[r2SCAN ΔSCF on r2SCAN+rVV10 geometries] Si(100)-(2×1), with one OH and one H on each dimer, and every OH on the same side of the row, surface Si atom (bonded to H and 2 Si, and to S of the adsorbate; 1.4 Å below the adsorbate-free surface's top heavy atom) beside adsorbed atomic S, coverage 0.85 per nm² (remark: its lab check passed, but had no case like this; a bond of the surface opens): EB(Si 2p3/2) (adsorbate-free surface E_vac = 0, calibrated to one experimental line) = 104.46 eV, Si 2p3/2 chemical shift referenced to the substrate's own Si 2p3/2 line = 0.89 eV, initial-state Si 2p3/2 chemical shift referenced to the substrate signal = 0.44 eV, screening component of the substrate-referenced silicon 2p3/2 binding-energy shift = 0.45 eV
[HSE06 ΔSCF on r2SCAN+rVV10 geometries] amorphous SiO2 with 4.1 OH per nm², Si atom (in SiH2; bonded to 2 H, and to O and Si of the surface) of reacted SiH2 (inserted into a surface Si-O bond), coverage 0.69 per nm² (remark: its lab check passed, but had no case like this; one small patch, and a learned potential made the glass; the surface is metastable, as it has a lower form; other products may be lower): EB(Si 2p3/2) (adsorbate-free surface E_vac = 0, calibrated to one experimental line) = 107.15 eV, Si 2p3/2 chemical shift referenced to the substrate's own Si 2p3/2 line = -1.77 eV